Relaxed structures from a DFT study of C on S's site beside C on S's site in the same plane in free-standing monolayer 2H-WS2

They can include metastable forms and reference structures, such as a clean host or a free molecule. Learned potentials proposed many of the starting structures, and made any amorphous part.

A slab (C2S70W36, charge -1, net moment 1 μB), relaxed in HSE06:
108
Lattice="18.9535 0 0 -9.4768 16.4142 0 0 0 19" pbc="T T F"
S 0.028 1.803 7.815
S -1.583 4.59 7.816
S 3.205 1.809 7.979
S 6.335 1.822 8.046
S 12.607 1.811 8.033
S 15.752 1.798 7.974
S 14.194 4.547 8.001
S 1.604 4.573 7.955
S 4.751 4.563 8.039
S -3.165 7.327 7.995
S 0.01 7.343 7.978
S 3.169 7.303 8.039
S 12.63 7.296 8.048
S -4.742 10.04 8.045
S 1.587 10.046 8.045
S -1.578 10.057 8.027
S -6.311 12.759 8.045
S -3.153 12.77 8.049
S 9.475 12.761 8.048
S -7.873 15.48 7.995
S -4.715 15.491 8.028
S 4.713 15.484 8.033
S 7.876 15.491 8.001
S 9.472 1.823 8.061
S 7.899 4.562 8.069
S 11.048 4.559 8.058
S 6.322 7.297 8.069
S 9.474 7.295 8.073
S 4.742 10.031 8.067
S 7.896 10.029 8.072
S 11.054 10.029 8.064
S 0.003 12.773 8.055
S 3.156 12.762 8.061
S 6.314 12.76 8.057
S -1.572 15.501 8.055
S 1.569 15.496 8.056
W 0.008 0.058 9.497
W 1.552 2.711 9.474
W -1.535 2.759 9.454
W -3.106 5.447 9.497
W -0.033 5.46 9.473
W 3.167 0.001 9.555
W 6.319 -0.001 9.604
W 9.476 -0.001 9.619
W 15.784 0.002 9.557
W 4.735 2.731 9.581
W 7.895 2.734 9.62
W 11.057 2.733 9.612
W 14.213 2.725 9.557
W 3.139 5.46 9.568
W 6.311 5.468 9.619
W 9.48 5.469 9.627
W 12.652 5.462 9.593
W -4.73 8.205 9.586
W -1.574 8.213 9.555
W 1.574 8.207 9.579
W 4.733 8.203 9.618
W 7.897 8.207 9.632
W 11.062 8.205 9.621
W -6.313 10.945 9.612
W -3.156 10.944 9.601
W 0 10.944 9.603
W 3.157 10.941 9.619
W 6.318 10.947 9.626
W 9.478 10.949 9.62
W -7.894 13.686 9.586
W -4.736 13.68 9.601
W -1.579 13.679 9.613
W 1.578 13.677 9.618
W 4.736 13.679 9.611
W 7.898 13.696 9.592
W 3.155 16.411 9.602
C -0.012 1.858 10.445
C -1.557 4.529 10.438
S 3.098 1.83 11.096
S 15.858 1.859 11.064
S 1.487 4.506 11.072
S 4.701 4.546 11.148
S 14.291 4.544 11.108
S -3.122 7.245 11.101
S -0.024 7.239 11.095
S 3.129 7.27 11.147
S -1.578 10.011 11.146
S -4.755 15.513 11.147
S -7.922 15.558 11.101
S 7.922 15.575 11.107
S 6.297 1.822 11.163
S 9.479 1.824 11.176
S 12.657 1.826 11.151
S 7.891 4.557 11.18
S 11.081 4.557 11.169
S 6.307 7.289 11.182
S 9.485 7.294 11.185
S 12.663 7.284 11.157
S -4.727 10.02 11.16
S 1.568 10.013 11.162
S 4.733 10.027 11.18
S 7.9 10.039 11.184
S 11.063 10.035 11.175
S -6.321 12.781 11.16
S -3.162 12.765 11.164
S -0.003 12.76 11.171
S 3.161 12.767 11.176
S 6.328 12.789 11.168
S 9.48 12.796 11.156
S -1.586 15.502 11.171
S 1.583 15.504 11.173
S 4.752 15.518 11.151

A slab (C2S70W36, charge -2), relaxed in r2SCAN+rVV10:
108
Lattice="19.0199 0 0 -9.5099 16.4717 0 0 0 19" pbc="T T F"
S 0.03 1.812 7.8
S -1.585 4.609 7.8
S 3.201 1.824 8
S 15.824 1.814 8.009
S 1.593 4.579 7.992
S 14.26 4.563 8.026
S -3.172 7.34 8.016
S 0.011 7.35 7.999
S -1.582 10.083 8.042
S -7.91 15.544 8.016
S 4.734 15.544 8.05
S -4.738 15.55 8.042
S 7.913 15.558 8.026
S 6.353 1.827 8.057
S 9.506 1.828 8.074
S 12.659 1.818 8.05
S 4.764 4.576 8.052
S 7.927 4.575 8.078
S 11.092 4.571 8.069
S 3.176 7.328 8.052
S 6.342 7.321 8.078
S 9.508 7.318 8.081
S 12.676 7.319 8.057
S -4.755 10.073 8.055
S 1.589 10.078 8.057
S 4.756 10.067 8.077
S 7.922 10.064 8.081
S 11.094 10.065 8.073
S -6.333 12.807 8.055
S -3.165 12.814 8.062
S 0.002 12.816 8.068
S 3.167 12.808 8.074
S 6.336 12.809 8.068
S 9.507 12.807 8.057
S -1.58 15.555 8.068
S 1.577 15.551 8.071
W 0.007 0.101 9.527
W 1.526 2.702 9.509
W -1.515 2.784 9.497
W -3.08 5.446 9.527
W -0.067 5.462 9.509
W 3.174 0.007 9.577
W 15.842 0.004 9.586
W 4.752 2.743 9.6
W 7.921 2.741 9.635
W 11.098 2.74 9.63
W 14.265 2.735 9.586
W 3.153 5.48 9.586
W 6.333 5.485 9.633
W 9.514 5.485 9.64
W 12.696 5.484 9.61
W -4.751 8.235 9.602
W -1.575 8.236 9.576
W 1.581 8.234 9.6
W 4.748 8.232 9.633
W 7.924 8.234 9.644
W 11.101 8.232 9.632
W -6.332 10.985 9.626
W -3.166 10.979 9.618
W -0.002 10.98 9.621
W 3.165 10.979 9.635
W 6.338 10.986 9.639
W 9.51 10.987 9.632
W -7.924 13.729 9.602
W -4.754 13.73 9.618
W -1.585 13.726 9.63
W 1.583 13.725 9.635
W 4.753 13.73 9.63
W 7.928 13.742 9.609
W -3.172 16.47 9.621
W -0.002 16.47 9.636
W 3.166 16.469 9.623
C -0.025 1.861 10.516
C -1.57 4.537 10.513
S 3.105 1.845 11.127
S 15.924 1.872 11.094
S 1.489 4.52 11.106
S 14.344 4.561 11.136
S -3.136 7.267 11.124
S -0.02 7.257 11.127
S -7.955 15.612 11.124
S 7.952 15.631 11.136
S 6.319 1.828 11.185
S 9.511 1.83 11.197
S 12.701 1.832 11.179
S 4.72 4.562 11.169
S 7.919 4.572 11.198
S 11.12 4.572 11.19
S 3.141 7.296 11.169
S 6.33 7.314 11.199
S 9.518 7.318 11.2
S 12.706 7.31 11.176
S -1.584 10.042 11.17
S 1.573 10.048 11.185
S -4.743 10.054 11.18
S 4.749 10.062 11.198
S 7.927 10.073 11.2
S 11.103 10.07 11.19
S -6.344 12.826 11.18
S -3.174 12.808 11.185
S -0.004 12.804 11.192
S 3.171 12.811 11.196
S 6.351 12.833 11.19
S 9.514 12.837 11.176
S -4.775 15.569 11.17
S -1.593 15.556 11.193
S 1.587 15.557 11.195
S 4.768 15.572 11.179

A slab (C2S70W36, charge -2, net moment 2 μB), relaxed in r2SCAN+rVV10:
108
Lattice="19.0199 0 0 -9.5099 16.4717 0 0 0 19" pbc="T T F"
S 0.018 1.816 7.812
S -1.588 4.596 7.814
S 3.199 1.82 7.989
S 6.35 1.827 8.049
S 12.667 1.821 8.035
S 15.826 1.816 7.97
S 1.604 4.587 7.96
S 4.762 4.577 8.039
S 14.245 4.57 8
S -3.175 7.34 8
S 3.175 7.326 8.04
S 12.675 7.321 8.048
S 0.007 7.35 7.989
S -4.756 10.072 8.047
S -1.584 10.083 8.034
S 1.588 10.076 8.049
S -6.334 12.806 8.047
S 9.508 12.806 8.047
S -7.91 15.54 8
S -4.738 15.548 8.033
S 4.741 15.548 8.035
S 7.911 15.542 8.001
S 9.509 1.828 8.062
S 7.926 4.574 8.066
S 11.089 4.571 8.055
S 6.34 7.321 8.066
S 9.508 7.319 8.068
S 4.755 10.067 8.066
S 7.923 10.064 8.069
S 11.095 10.065 8.062
S -3.165 12.813 8.053
S 0.002 12.816 8.058
S 3.168 12.81 8.063
S 6.334 12.807 8.055
S -1.579 15.555 8.058
S 1.581 15.553 8.06
W -1.535 2.772 9.447
W -0.003 0.069 9.511
W 1.533 2.716 9.489
W -3.113 5.453 9.509
W -0.05 5.459 9.49
W 3.17 0.003 9.567
W 9.511 -0.001 9.624
W 12.684 0.001 9.61
W 15.851 0.013 9.564
W 4.746 2.741 9.589
W 7.922 2.741 9.623
W 11.102 2.741 9.616
W 14.278 2.74 9.564
W 3.153 5.48 9.577
W 6.332 5.485 9.621
W 9.513 5.486 9.627
W 12.692 5.483 9.596
W -4.745 8.231 9.593
W -1.582 8.233 9.567
W 1.577 8.23 9.589
W 4.747 8.231 9.621
W 7.923 8.234 9.631
W 11.099 8.234 9.622
W -6.335 10.983 9.617
W -3.167 10.98 9.609
W -0.001 10.98 9.612
W 3.166 10.98 9.624
W 6.338 10.986 9.627
W 9.511 10.985 9.622
W -7.924 13.735 9.593
W -4.754 13.729 9.609
W -1.584 13.726 9.62
W 1.585 13.727 9.624
W 4.756 13.734 9.617
W 7.925 13.738 9.596
W -3.172 16.47 9.611
C -0.02 1.861 10.504
C -1.569 4.541 10.503
S 3.098 1.84 11.112
S 15.941 1.883 11.098
S 1.492 4.521 11.085
S 14.34 4.569 11.119
S -3.136 7.259 11.119
S -0.026 7.253 11.113
S -7.96 15.615 11.118
S 7.957 15.624 11.119
S 6.317 1.829 11.173
S 9.515 1.831 11.184
S 12.715 1.839 11.162
S 4.718 4.563 11.159
S 7.919 4.571 11.186
S 11.119 4.572 11.178
S 3.142 7.295 11.159
S 6.329 7.314 11.187
S 9.516 7.318 11.188
S 12.703 7.308 11.165
S -1.585 10.041 11.159
S 1.573 10.046 11.173
S -4.744 10.052 11.171
S 4.749 10.062 11.187
S 7.926 10.072 11.188
S 11.101 10.069 11.182
S -6.346 12.826 11.171
S -3.174 12.809 11.176
S -0.002 12.805 11.182
S 3.174 12.815 11.184
S 6.349 12.833 11.178
S 9.511 12.837 11.165
S -4.776 15.568 11.16
S -1.591 15.557 11.182
S 1.594 15.561 11.183
S 4.78 15.582 11.163

A slab (C2S70W36, charge -2, net moment 2 μB), relaxed in HSE06:
108
Lattice="18.9535 0 0 -9.4768 16.4142 0 0 0 19" pbc="T T F"
S 0.021 1.809 7.813
S -1.582 4.583 7.814
S 3.192 1.814 7.989
S 12.619 1.815 8.034
S 15.768 1.808 7.961
S 1.601 4.572 7.958
S 4.748 4.563 8.045
S 14.192 4.556 7.996
S -3.165 7.319 7.997
S 0.008 7.329 7.988
S 3.167 7.302 8.045
S -4.74 10.038 8.049
S -1.577 10.051 8.037
S -6.312 12.761 8.049
S 9.475 12.758 8.05
S -7.88 15.485 7.997
S -4.72 15.494 8.036
S 4.723 15.492 8.034
S 7.883 15.484 7.995
S 6.329 1.823 8.054
S 9.474 1.823 8.068
S 7.898 4.56 8.074
S 11.047 4.557 8.059
S 6.319 7.296 8.076
S 9.473 7.294 8.077
S 12.627 7.298 8.05
S 1.584 10.041 8.054
S 4.739 10.031 8.074
S 7.894 10.028 8.077
S 11.054 10.03 8.067
S -3.153 12.77 8.057
S 0.003 12.772 8.064
S 3.156 12.764 8.068
S 6.311 12.759 8.058
S -1.573 15.502 8.064
S 1.574 15.499 8.063
W -1.533 2.762 9.434
W -0.003 0.065 9.499
W 1.53 2.708 9.482
W -3.105 5.436 9.499
W -0.049 5.442 9.482
W 3.159 0.003 9.562
W 6.316 -0.001 9.612
W 9.478 0 9.625
W 12.64 0.002 9.605
W 15.797 0.013 9.554
W 4.729 2.732 9.589
W 7.895 2.733 9.626
W 11.064 2.733 9.615
W 14.228 2.731 9.554
W 3.141 5.461 9.576
W 6.31 5.467 9.625
W 9.48 5.467 9.63
W 12.647 5.466 9.592
W -4.73 8.202 9.589
W -1.577 8.205 9.563
W 1.572 8.201 9.588
W 4.731 8.203 9.625
W 7.896 8.206 9.636
W 11.06 8.206 9.623
W -6.313 10.945 9.616
W -3.156 10.942 9.608
W -0.001 10.941 9.611
W 3.155 10.941 9.626
W 6.316 10.947 9.63
W 9.478 10.947 9.623
W -7.897 13.688 9.589
W -4.738 13.681 9.608
W -1.579 13.679 9.621
W 1.58 13.679 9.625
W 4.74 13.686 9.614
W 7.898 13.691 9.592
C -0.021 1.854 10.494
C -1.565 4.525 10.494
S 3.084 1.834 11.104
S 15.887 1.877 11.081
S 1.485 4.505 11.075
S 14.292 4.552 11.106
S -3.126 7.232 11.108
S -0.028 7.225 11.104
S -7.935 15.563 11.107
S 7.93 15.572 11.106
S 6.293 1.824 11.169
S 9.484 1.825 11.18
S 12.675 1.834 11.152
S 4.699 4.547 11.155
S 7.892 4.555 11.185
S 11.083 4.557 11.172
S 3.129 7.267 11.155
S 6.306 7.289 11.187
S 9.485 7.293 11.187
S 12.661 7.282 11.158
S -4.728 10.016 11.164
S -1.58 10.004 11.152
S 1.567 10.009 11.169
S 4.732 10.028 11.185
S 7.899 10.039 11.187
S 11.063 10.035 11.178
S -6.325 12.783 11.164
S -3.164 12.763 11.171
S -0.002 12.76 11.178
S 3.164 12.772 11.18
S 6.329 12.791 11.171
S 9.478 12.795 11.158
S -4.762 15.515 11.153
S -1.585 15.504 11.178
S 1.591 15.509 11.177
S 4.767 15.53 11.151

A slab (C2S70W36, charge -2), relaxed in HSE06:
108
Lattice="18.9535 0 0 -9.4768 16.4142 0 0 0 19" pbc="T T F"
S 0.031 1.806 7.807
S -1.579 4.595 7.807
S 3.19 1.818 8.002
S 15.767 1.807 8.013
S 14.209 4.546 8.027
S 1.587 4.563 7.994
S -3.16 7.314 8.018
S 0.012 7.326 8.002
S -1.576 10.049 8.044
S -7.882 15.491 8.019
S -4.722 15.497 8.045
S 7.884 15.505 8.029
S 6.33 1.821 8.06
S 9.473 1.823 8.076
S 12.614 1.811 8.052
S 4.748 4.561 8.055
S 7.9 4.56 8.08
S 11.054 4.557 8.072
S 3.166 7.303 8.055
S 6.32 7.297 8.08
S 9.475 7.293 8.083
S 12.632 7.294 8.06
S -4.738 10.038 8.057
S 1.584 10.043 8.06
S 4.741 10.032 8.08
S 7.895 10.029 8.083
S 11.056 10.03 8.075
S -6.311 12.763 8.057
S -3.154 12.77 8.064
S 0.002 12.771 8.07
S 3.156 12.764 8.076
S 6.315 12.765 8.072
S 9.475 12.763 8.06
S -1.575 15.501 8.07
S 1.571 15.497 8.073
S 4.717 15.489 8.052
W 0.007 0.1 9.525
W 1.522 2.692 9.507
W -1.509 2.775 9.497
W -3.072 5.427 9.522
W -0.065 5.445 9.506
W 3.164 0.008 9.575
W 6.316 -0.001 9.619
W 9.475 -0.001 9.633
W 15.785 0.003 9.584
W 4.736 2.735 9.598
W 7.894 2.733 9.633
W 11.058 2.731 9.627
W 14.213 2.726 9.583
W 3.143 5.462 9.584
W 6.312 5.468 9.63
W 9.481 5.468 9.637
W 12.653 5.466 9.608
W -4.735 8.206 9.6
W -1.57 8.208 9.574
W 1.578 8.206 9.598
W 4.732 8.204 9.63
W 7.897 8.207 9.641
W 11.062 8.204 9.63
W -6.31 10.946 9.623
W -3.155 10.941 9.615
W -0.001 10.942 9.619
W 3.155 10.941 9.633
W 6.317 10.948 9.637
W 9.477 10.949 9.63
W -7.896 13.68 9.6
W -4.738 13.682 9.615
W -1.579 13.679 9.628
W 1.578 13.677 9.633
W 4.736 13.682 9.627
W 7.902 13.695 9.608
W 3.155 16.411 9.62
C -0.025 1.858 10.514
C -1.564 4.52 10.509
S 3.095 1.839 11.12
S 15.865 1.864 11.086
S 1.485 4.505 11.1
S 14.295 4.544 11.129
S -3.125 7.241 11.116
S -0.018 7.233 11.12
S -7.927 15.557 11.117
S 7.924 15.578 11.13
S 6.297 1.822 11.178
S 9.478 1.824 11.189
S 12.655 1.826 11.171
S 4.704 4.547 11.162
S 7.892 4.557 11.191
S 11.082 4.558 11.182
S 3.131 7.271 11.162
S 6.308 7.29 11.192
S 9.485 7.294 11.193
S 12.662 7.285 11.169
S -4.727 10.019 11.173
S -1.578 10.007 11.163
S 1.568 10.013 11.178
S 4.734 10.028 11.191
S 7.9 10.038 11.193
S 11.064 10.035 11.183
S -6.322 12.781 11.173
S -3.163 12.764 11.177
S -0.004 12.759 11.185
S 3.16 12.767 11.189
S 6.33 12.789 11.182
S 9.482 12.793 11.169
S -4.759 15.515 11.163
S -1.588 15.502 11.185
S 1.581 15.503 11.188
S 4.75 15.517 11.172

A slab (C2S70W36, charge +2), relaxed in rev-vdW-DF2:
108
Lattice="19.0394 0 0 -9.5197 16.4886 0 0 0 19" pbc="T T F"
S 0.015 1.817 7.812
S -1.592 4.6 7.815
S 3.229 1.807 7.947
S 15.803 1.795 7.905
S 1.615 4.597 7.925
S 0.007 7.39 7.946
S 6.364 1.829 8.01
S 9.512 1.834 8.016
S 12.662 1.821 7.989
S 4.775 4.588 8.002
S 7.937 4.582 8.023
S 11.088 4.582 8.017
S 14.241 4.579 7.954
S 3.188 7.338 8.002
S 6.351 7.331 8.029
S 9.517 7.333 8.031
S 12.684 7.335 8.018
S -3.188 7.355 7.969
S -4.765 10.086 8.019
S -1.587 10.102 8
S 1.593 10.093 8.011
S 4.764 10.079 8.024
S 7.936 10.072 8.031
S 11.104 10.075 8.032
S -6.34 12.815 8.019
S -3.172 12.825 8.016
S 0.001 12.833 8.014
S 3.171 12.817 8.016
S 6.339 12.807 8.018
S 9.521 12.814 8.018
S -7.917 15.547 7.97
S 7.913 15.539 7.954
S -4.738 15.56 8
S -1.579 15.569 8.014
S 1.572 15.564 8.01
S 4.734 15.551 7.989
W 17.43 2.733 9.426
W 15.863 0.004 9.527
W 19.025 0.013 9.491
W 1.6 2.74 9.475
W 14.282 2.743 9.527
W 0.001 5.515 9.474
W 15.87 5.479 9.49
W 3.182 0 9.552
W 9.519 0.001 9.594
W 4.758 2.744 9.565
W 7.934 2.749 9.598
W 11.102 2.746 9.587
W 3.164 5.491 9.558
W 6.345 5.493 9.598
W 9.516 5.497 9.605
W 12.699 5.488 9.574
W -4.746 8.24 9.579
W 1.583 8.246 9.565
W 4.757 8.245 9.598
W 7.936 8.246 9.612
W 11.106 8.243 9.606
W -1.582 8.252 9.551
W -6.342 10.995 9.604
W -3.174 10.995 9.591
W 0 10.998 9.587
W 3.175 10.993 9.599
W 6.346 10.988 9.606
W 9.518 10.992 9.606
W -4.759 13.739 9.591
W -1.585 13.742 9.595
W 1.587 13.739 9.595
W 4.756 13.738 9.587
W 7.93 13.75 9.574
W -7.93 13.754 9.579
W -3.168 16.486 9.587
W 3.165 16.484 9.575
C 0.009 1.885 10.341
C -1.536 4.561 10.336
S 3.136 1.831 11.115
S 12.718 1.834 11.14
S 15.911 1.858 11.081
S 1.519 4.542 11.087
S 14.329 4.563 11.111
S -3.141 7.278 11.114
S -0.02 7.297 11.115
S -7.961 15.626 11.114
S 4.774 15.593 11.141
S 7.943 15.623 11.112
S 6.332 1.831 11.162
S 9.523 1.833 11.173
S 4.736 4.574 11.153
S 7.93 4.576 11.181
S 11.117 4.574 11.165
S 3.156 7.31 11.153
S 6.337 7.322 11.179
S 9.523 7.328 11.188
S 12.712 7.315 11.161
S -4.75 10.069 11.169
S -1.582 10.062 11.155
S 1.578 10.065 11.162
S 4.755 10.075 11.181
S 7.935 10.079 11.188
S 11.109 10.078 11.182
S -6.348 12.837 11.169
S -3.174 12.824 11.172
S 0 12.826 11.173
S 3.175 12.827 11.174
S 6.347 12.837 11.165
S 9.518 12.848 11.162
S -4.769 15.584 11.155
S -1.585 15.572 11.173
S 1.589 15.574 11.169

A slab (C2S70W36, charge +1, net moment 1 μB), relaxed in rev-vdW-DF2:
108
Lattice="19.0394 0 0 -9.5197 16.4886 0 0 0 19" pbc="T T F"
S 0.019 1.814 7.811
S -1.592 4.605 7.814
S 15.807 1.798 7.922
S 1.619 4.599 7.926
S 3.226 1.81 7.954
S 6.364 1.83 8.015
S 9.514 1.833 8.024
S 12.662 1.82 7.998
S 4.774 4.586 8.008
S 7.936 4.582 8.031
S 11.09 4.58 8.023
S 14.246 4.575 7.965
S 3.186 7.338 8.008
S 6.351 7.33 8.035
S 9.517 7.331 8.037
S 12.686 7.332 8.021
S -3.186 7.361 7.971
S 0.008 7.386 7.953
S -4.765 10.087 8.02
S -1.586 10.103 8.001
S 1.594 10.094 8.015
S 4.764 10.078 8.031
S 7.935 10.073 8.037
S 11.103 10.075 8.033
S -6.34 12.815 8.02
S -3.17 12.826 8.018
S 0.002 12.832 8.02
S 3.171 12.819 8.024
S 6.338 12.81 8.023
S 9.519 12.817 8.021
S -7.911 15.546 7.972
S 7.911 15.545 7.966
S -4.736 15.559 8.001
S -1.579 15.57 8.02
S 1.574 15.565 8.018
S 4.734 15.552 7.998
W 17.452 2.744 9.43
W -0.004 0.02 9.496
W 15.857 0.003 9.538
W 1.591 2.741 9.474
W 14.278 2.739 9.538
W -3.158 5.485 9.495
W -0.002 5.506 9.474
W 9.519 0.001 9.601
W 4.759 2.743 9.57
W 7.933 2.748 9.604
W 11.104 2.746 9.594
W 3.162 5.49 9.561
W 6.345 5.493 9.603
W 9.518 5.497 9.61
W 12.698 5.486 9.579
W -4.748 8.245 9.58
W 1.582 8.247 9.569
W 4.756 8.244 9.603
W 7.934 8.244 9.615
W 11.108 8.243 9.608
W -1.584 8.254 9.552
W -6.344 10.993 9.604
W -3.173 10.995 9.592
W 0 10.998 9.591
W 3.173 10.992 9.604
W 6.346 10.991 9.61
W 9.52 10.995 9.608
W -4.757 13.74 9.592
W -1.586 13.741 9.598
W 1.587 13.739 9.6
W 4.756 13.739 9.594
W -7.927 13.751 9.58
W 7.927 13.75 9.579
W -6.337 16.485 9.553
W -3.168 16.486 9.591
W 3.165 16.484 9.583
C 0.005 1.871 10.358
C -1.551 4.564 10.353
S 3.129 1.831 11.112
S 12.714 1.833 11.15
S 15.917 1.862 11.08
S 1.516 4.54 11.087
S 14.333 4.565 11.115
S -3.141 7.285 11.117
S -0.022 7.291 11.112
S -7.955 15.622 11.117
S 4.771 15.59 11.15
S 7.946 15.626 11.115
S 6.332 1.83 11.166
S 9.522 1.832 11.178
S 4.733 4.572 11.156
S 7.929 4.577 11.184
S 11.12 4.575 11.172
S 3.153 7.31 11.156
S 6.337 7.323 11.184
S 9.525 7.328 11.189
S 12.714 7.316 11.163
S -4.75 10.07 11.17
S -1.584 10.064 11.156
S 1.577 10.065 11.166
S 4.755 10.075 11.184
S 7.935 10.081 11.189
S 11.11 10.078 11.184
S -6.347 12.836 11.17
S -3.174 12.824 11.173
S -0.001 12.824 11.176
S 3.175 12.826 11.178
S 6.348 12.839 11.172
S 9.52 12.849 11.164
S -4.769 15.581 11.157
S -1.588 15.572 11.176
S 1.589 15.574 11.174

A slab (C2S70W36), relaxed in rev-vdW-DF2:
108
Lattice="19.0394 0 0 -9.5197 16.4886 0 0 0 19" pbc="T T F"
S 0.023 1.81 7.807
S -1.594 4.608 7.81
S 15.813 1.801 7.94
S 1.625 4.602 7.923
S 3.223 1.813 7.963
S 6.366 1.83 8.023
S 9.514 1.831 8.035
S 12.662 1.819 8.008
S 4.775 4.583 8.015
S 7.935 4.582 8.041
S 11.093 4.578 8.031
S 14.248 4.57 7.977
S 3.183 7.34 8.013
S 6.35 7.331 8.041
S 9.517 7.329 8.045
S 12.686 7.33 8.026
S -3.183 7.365 7.976
S 0.009 7.381 7.96
S -4.764 10.087 8.024
S -1.586 10.106 8.006
S 1.594 10.095 8.021
S 4.763 10.077 8.039
S 7.933 10.075 8.044
S 11.104 10.075 8.038
S -6.338 12.814 8.025
S -3.167 12.828 8.024
S 0.002 12.832 8.029
S 3.169 12.821 8.034
S 6.337 12.814 8.03
S 9.518 12.82 8.026
S -7.904 15.544 7.977
S -4.733 15.558 8.007
S -1.579 15.572 8.03
S 1.576 15.567 8.029
S 4.732 15.552 8.007
S 7.907 15.551 7.977
W -1.566 2.757 9.434
W 0.004 0.027 9.501
W 15.851 0.003 9.549
W 1.579 2.747 9.472
W 14.275 2.736 9.549
W -3.149 5.486 9.501
W -0.004 5.492 9.47
W 6.351 -0.002 9.598
W 9.52 -0.001 9.61
W 4.761 2.74 9.576
W 7.933 2.747 9.612
W 11.104 2.745 9.604
W 3.162 5.49 9.563
W 6.342 5.494 9.61
W 9.521 5.495 9.617
W 12.699 5.485 9.586
W -4.749 8.246 9.583
W 4.756 8.242 9.609
W 7.933 8.244 9.621
W 11.11 8.243 9.613
W -1.585 8.256 9.555
W 1.58 8.25 9.573
W -6.344 10.992 9.608
W -3.172 10.996 9.597
W 0.001 10.997 9.597
W 3.172 10.992 9.611
W 6.346 10.994 9.616
W 9.521 10.998 9.613
W -7.925 13.749 9.584
W -4.755 13.74 9.598
W -1.585 13.741 9.606
W 1.585 13.74 9.61
W 4.756 13.74 9.603
W 7.925 13.751 9.586
W -6.334 16.482 9.557
W 3.167 16.485 9.594
C 0.004 1.855 10.371
C -1.563 4.569 10.368
S 3.119 1.833 11.109
S 15.926 1.867 11.08
S 1.515 4.539 11.087
S 14.337 4.565 11.12
S -3.14 7.289 11.121
S -0.024 7.282 11.108
S -7.949 15.62 11.121
S 7.947 15.629 11.119
S 6.331 1.83 11.174
S 9.522 1.832 11.186
S 12.712 1.834 11.161
S 4.73 4.569 11.16
S 7.928 4.578 11.189
S 11.123 4.576 11.18
S 3.148 7.309 11.159
S 6.337 7.324 11.19
S 9.525 7.327 11.193
S 12.715 7.317 11.168
S -4.75 10.069 11.173
S -1.585 10.064 11.16
S 1.577 10.064 11.173
S 4.755 10.073 11.189
S 7.935 10.083 11.192
S 11.111 10.079 11.188
S -6.347 12.835 11.174
S -3.174 12.824 11.178
S -0.002 12.821 11.182
S 3.173 12.826 11.186
S 6.35 12.84 11.179
S 9.52 12.851 11.168
S -4.768 15.579 11.163
S -1.59 15.573 11.183
S 1.59 15.574 11.183
S 4.77 15.587 11.161

A slab (C2S70W36, charge -1, net moment 1 μB), relaxed in rev-vdW-DF2:
108
Lattice="19.0394 0 0 -9.5197 16.4886 0 0 0 19" pbc="T T F"
S 0.026 1.812 7.8
S -1.59 4.609 7.801
S 1.607 4.592 7.948
S 3.215 1.818 7.97
S 6.362 1.83 8.03
S 9.515 1.831 8.044
S 12.668 1.82 8.019
S 15.828 1.81 7.966
S 4.77 4.582 8.024
S 11.099 4.578 8.041
S 14.261 4.569 7.99
S 3.18 7.336 8.024
S 12.688 7.328 8.032
S -3.178 7.356 7.985
S 0.009 7.372 7.968
S -4.762 10.085 8.03
S -1.585 10.101 8.013
S 1.593 10.092 8.029
S 4.762 10.077 8.049
S 11.105 10.076 8.047
S -6.34 12.818 8.03
S -3.168 12.828 8.033
S 0.003 12.831 8.038
S 3.17 12.821 8.044
S 6.341 12.819 8.041
S 9.517 12.821 8.033
S -7.91 15.552 7.985
S -4.737 15.562 8.013
S -1.58 15.572 8.039
S 1.578 15.567 8.04
S 4.736 15.557 8.019
S 7.914 15.564 7.992
S 7.934 4.582 8.05
S 6.348 7.33 8.051
S 9.517 7.328 8.054
S 7.932 10.075 8.054
W 0.007 0.062 9.509
W 1.555 2.723 9.486
W -1.541 2.772 9.465
W -3.119 5.469 9.507
W -0.035 5.483 9.485
W 3.183 0 9.562
W 6.348 -0.002 9.606
W 9.519 -0.001 9.619
W 15.855 0.004 9.564
W 4.757 2.742 9.584
W 7.931 2.746 9.62
W 11.107 2.745 9.613
W 14.278 2.739 9.563
W 3.154 5.485 9.572
W 6.339 5.493 9.618
W 9.522 5.494 9.625
W 12.707 5.487 9.594
W -4.75 8.243 9.589
W 1.58 8.246 9.583
W 4.753 8.241 9.618
W 7.932 8.244 9.63
W 11.111 8.242 9.62
W -1.582 8.251 9.561
W -6.341 10.994 9.614
W -3.17 10.994 9.603
W 0 10.995 9.605
W 3.17 10.991 9.62
W 6.345 10.997 9.625
W 9.521 10.999 9.62
W -7.929 13.748 9.59
W -4.756 13.743 9.604
W -1.585 13.741 9.614
W 1.585 13.74 9.619
W 4.758 13.743 9.613
W 7.932 13.757 9.595
W 3.169 16.485 9.605
C -0.011 1.863 10.462
C -1.565 4.552 10.454
S 3.114 1.838 11.12
S 15.932 1.87 11.09
S 1.498 4.529 11.098
S 14.351 4.566 11.131
S -3.137 7.28 11.124
S -0.023 7.275 11.119
S -7.956 15.626 11.125
S 7.956 15.642 11.131
S 6.327 1.83 11.182
S 9.521 1.832 11.194
S 12.713 1.835 11.172
S 4.725 4.567 11.167
S 7.927 4.577 11.196
S 11.128 4.577 11.187
S 3.144 7.305 11.167
S 6.336 7.323 11.198
S 9.527 7.327 11.2
S 12.719 7.317 11.175
S -4.748 10.066 11.179
S -1.585 10.059 11.167
S 1.575 10.061 11.181
S 4.755 10.073 11.196
S 7.935 10.083 11.2
S 11.113 10.08 11.192
S -6.349 12.838 11.179
S -3.175 12.823 11.184
S -0.003 12.819 11.19
S 3.174 12.826 11.194
S 6.355 12.845 11.187
S 9.523 12.852 11.175
S -4.774 15.582 11.169
S -1.592 15.573 11.19
S 1.59 15.574 11.192
S 4.772 15.588 11.172
